{"formula": "RhFe4Cr", "sg": "F-43m, no. 216", "case": "neutral Rh vacancy, relative to the pure elements, supercell of 24 atoms", "xc": "mBEEF", "remark": "doubtful: it includes the strain energy of another functional's geometry", "defect formation energy [eV]": 3.80}